Within r²SCAN, orthorhombic MoMn3B4 (space group Cmc2_1) is found to have a net magnetization of 0.91 Bohr magnetons per atom.
Within r²SCAN, Li2PdH4 (space group Cmce) is found to have a net magnetization of 0.00 Bohr magnetons per atom.
NaMn2Te3 (space group C2/m) was studied in r²SCAN, where its net magnetization equals 0.00 Bohr magnetons per atom.
orthorhombic NdNiGe2 (space group Cmcm) was studied in r²SCAN (remark: 4f moments left out), where its net magnetization equals 0.00 Bohr magnetons per atom.
Within GGA-PBEsol, orthorhombic Na3C6S (space group Immm) is found to have a net magnetization of 0.00 Bohr magnetons per atom.
orthorhombic VF2 (space group Pbca) was studied in r²SCAN, where its net magnetization equals 0.00 Bohr magnetons per atom.
Within r2SCANh, hexagonal SrGa2As2O (space group P6_3mc) is found to have a net magnetization of 0.00 Bohr magnetons per atom.
Within HSEsol, tetragonal Cu2ZnTiS4 (space group I-42m) is found to have a net magnetization of 0.00 Bohr magnetons per atom.